Simulation summary

Cs2RbI3Br6 (No. 12) by PET-OMat-S (machine-learned potential) -> ΔHf -1.13 eV per atom
Cd2Hg2Zn4SeS7 (No. 6) by DFT-PBEsol -> ΔHf -0.56 eV per atom
Cu3CoSe4 (No. 215) by WC (remark: doubtful: it includes the strain energy of another functional's geometry) -> ΔHf -0.12 eV per atom
Mn5ZnGa4 (No. 123) by DFT (LDA) (remark: doubtful: it includes the strain energy of another functional's geometry) -> ΔHf 0.05 eV per atom